Computed values

r2SCAN meta-GGA run on amorphous In-Ga-Zn oxide (In:Ga:Zn = 2:1:1), In atom (bonded to 4 O and 1 H; to 6 O without the defect; 1.86 Å from the defect) at an O vacancy holding one H (charge -1; as H on metal; the missing O was bonded to 3 In and 1 Zn; nearest metals Zn at 1.7 Å, In at 1.9 Å, In at 2.0 Å, In at 2.4 Å and Ga at 3.7 Å) (remark: such values missed their lab check, which had only other elements; a learned potential made the glass; it may ionize in a larger cell; metals trap two of the electrons, and in HSE06 such forms are almost never as stable as charge +1) finished: quadrupole coupling C_Q of ¹¹⁵In = 165 MHz, field-gradient asymmetry η = 0.36
LAK on r²SCAN geometries run on amorphous ternary oxide containing indium and zinc in a mole ratio of 2 to 1, In atom (bonded to 5 O at 2.08 to 2.33 Å), quenched, defect-free, sample ID 4 (remark: such values missed their lab check, which had only other elements; a learned potential made the glass; the sign means little, as η is near 1) finished: quadrupole coupling C_Q of ¹¹⁵In = 143 MHz